Computed values

Ta$_2$W$_3$CN$_4$ (P$\bar{6}$m2) by DFT-PBEsol => density of electronic states g(E) within roughly 0.2 eV on either side of the Fermi level 0.407 states/eV per atom, VRH shear modulus G 173.2 GPa, polycrystalline Young's modulus (Hill) 449.9 GPa, C11 641.5 GPa, C12 212.0 GPa, C13 227.0 GPa